Calculated properties

r2SCAN run on Zr9Mo4O3 (P63/mmc) finished: volume-specific absorption cross-section σ_abs/V of a small sphere in H₂O (400–700 nm) = 12 μm²/μm³, volume-specific absorption cross-section σ_abs/V of a small sphere in H₂O (700–1350 nm) = 3.8 μm²/μm³
r²SCAN+rVV10 run on Ra3Nb2S7 (I4/mmm) finished: volume-specific absorption cross-section σ_abs/V of a small sphere in H₂O (400–700 nm) = 9.2 μm²/μm³, volume-specific absorption cross-section σ_abs/V of a small sphere in H₂O (700–1350 nm) = 15 μm²/μm³
r2SCAN run on hexagonal Ti3Ni3Rh (P63/m, hexagonal) finished: volume-specific absorption cross-section σ_abs/V of a small sphere in H₂O (400–700 nm) = 9.0 μm²/μm³, volume-specific absorption cross-section σ_abs/V of a small sphere in H₂O (700–1350 nm) = 3.5 μm²/μm³
r2SCAN run on orthorhombic Y2CuB2 (Cmmm, orthorhombic) finished: volume-specific absorption cross-section σ_abs/V of a small sphere in H₂O (400–700 nm) = 19 μm²/μm³, volume-specific absorption cross-section σ_abs/V of a small sphere in H₂O (700–1350 nm) = 11 μm²/μm³
r2SCAN run on Ta5W5Mo2 (C2/m) finished: volume-specific absorption cross-section σ_abs/V of a small sphere in H₂O (400–700 nm) = 12 μm²/μm³, volume-specific absorption cross-section σ_abs/V of a small sphere in H₂O (700–1350 nm) = 4.4 μm²/μm³
r2SCAN run on Sr3Au4Zn4 (Immm) finished: volume-specific absorption cross-section σ_abs/V of a small sphere in H₂O (400–700 nm) = 26 μm²/μm³, volume-specific absorption cross-section σ_abs/V of a small sphere in H₂O (700–1350 nm) = 5.4 μm²/μm³
r2SCAN run on orthorhombic BaAu3Al (Immm, orthorhombic) finished: volume-specific absorption cross-section σ_abs/V of a small sphere in H₂O (400–700 nm) = 28 μm²/μm³, volume-specific absorption cross-section σ_abs/V of a small sphere in H₂O (700–1350 nm) = 6.1 μm²/μm³
r2SCAN run on tetragonal Y2Pd4ZnSi3 (P-4m2, tetragonal) finished: volume-specific absorption cross-section σ_abs/V of a small sphere in H₂O (400–700 nm) = 27 μm²/μm³, volume-specific absorption cross-section σ_abs/V of a small sphere in H₂O (700–1350 nm) = 6.2 μm²/μm³